Simulation summary

At the DFT (r2SCAN) level, SrB$_{2}$TeO$_{6}$ in R$\bar{3}$, no. 148 shows an oxygen 2p occupation number per atom of 5.0 and a barycentre of the filled part of the O 2p band referenced to the valence band edge E$_{v}$ of -3.92 eV.